Calculated properties

ordered ZrSiTe0.5Se0.25S0.25 (space group I4mm, #107); PET-OMat-S (machine-learned potential); formation energy per atom: -0.96 eV/atom
Pt-In compound PtIn2 (space group I4/mcm, #140); PBEsol; formation energy per atom: -0.41 eV/atom
BaAuIn2Si (barium gold indium silicide) (space group I4mm, #107); r2SCAN+SOC (remark: doubtful: it includes the strain energy of another functional's geometry); formation energy per atom: -0.55 eV/atom
V2Te3 (vanadium telluride) (space group C2/m, #12); BEEF-vdW (remark: doubtful: it includes the strain energy of another functional's geometry); formation energy per atom: -0.28 eV/atom
MgAc2O4 (space group I4/mmm); LDA (remark: doubtful: it includes the strain energy of another functional's geometry); formation energy per atom: -3.54 eV/atom
Rh5Zn4Si (rhodium zinc silicide) (space group P4/mmm, #123); SevenNet-0 (machine-learned potential); formation energy per atom: -0.54 eV/atom
AgAuCd4Ga2O8 (space group C2, #5); r2SCAN; formation energy per atom: -1.16 eV/atom
BiCsK3O12Ta3 (space group R-3m, #166); MACE-MPA-0 (machine-learned potential); formation energy per atom: -2.35 eV/atom
Rh-Sn compound Rh3Sn4 (space group C2/m, #12); PBEsol; formation energy per atom: -0.45 eV/atom
Mg-Pd-Ag-Au compound Mg2Pd5Ag4Au (space group Cm, #8); SevenNet-l3i5 (machine-learned potential); formation energy per atom: -0.29 eV/atom
Hf2IrSi2 (space group Immm); LDA (remark: doubtful: it includes the strain energy of another functional's geometry); formation energy per atom: -1.00 eV/atom
ordered Cu2Si0.5Ge0.5Se3 (space group Cm, #8); PBEsol; formation energy per atom: -0.24 eV/atom
Rb2LiAlF6 (space group P-3m1); SevenNet-l3i5 (machine-learned potential); formation energy per atom: -3.23 eV/atom
RuPd2NiGe2 (ruthenium palladium nickel germanide) (space group P42/nmc, #137); PBEsol; formation energy per atom: -0.33 eV/atom
Mn-Fe-Co-Ni compound Mn3Fe6CoNi5 (space group Cm, #8); r2SCAN (remark: doubtful); formation energy per atom: 0.07 eV/atom
Rb2OsCl4Br2 (space group I4/mmm); r2SCAN; formation energy per atom: -1.35 eV/atom
Cd2ZnSe3 (cadmium zinc selenide) (space group Imm2, #44); LDA (remark: doubtful: it includes the strain energy of another functional's geometry); formation energy per atom: -0.55 eV/atom
ordered In0.2Ga0.8P0.8As0.2 (space group R3m, #160); SG4 (remark: doubtful: it includes the strain energy of another functional's geometry); formation energy per atom: -0.28 eV/atom
Y4Al2O (yttrium aluminum oxide) (space group I4/mmm, #139); r2SCAN+rVV10; formation energy per atom: -1.17 eV/atom
ordered VNi4Al0.5Ga0.5 (space group P-1, #2); LDA (remark: doubtful: it includes the strain energy of another functional's geometry); formation energy per atom: -0.33 eV/atom
OsGe (osmium germanide) (space group P213, #198); HSE06; formation energy per atom: -0.04 eV/atom
ordered In0.75Ga0.25As0.5Sb0.125P0.375 (space group Fmm2, #42); MACE-MPA-0 (machine-learned potential); formation energy per atom: -0.24 eV/atom
ordered Zn0.625Cd0.375S0.25Se0.5Te0.25 (space group Cm, #8); PBEsol; formation energy per atom: -0.54 eV/atom
NbPtCu4 (space group F-43m); PBEsol; formation energy per atom: -0.17 eV/atom